First-principles data

When a surface Mo atom (bonded to 2 O and 10 Mo, and to O of the adsorbate; 1.1 Å below the adsorbate-free surface's top heavy atom) beside the adsorbed product of the step MoO2Cl2 → MoO2Cl* + Cl* on Mo(110), with half a layer of O in threefold hollows (2×1) (coverage 0.89 per nm²) is calculated with PBEsol ΔSCF on r2SCAN+rVV10 geometries (remark: its lab check passed, but had no case like this; the product may have lower forms), the BE(Mo 3d5/2) relative to the Fermi edge with single-line experimental calibration is 228.39 eV and the Mo 3d5/2 core-level shift with respect to the substrate line is 0.49 eV.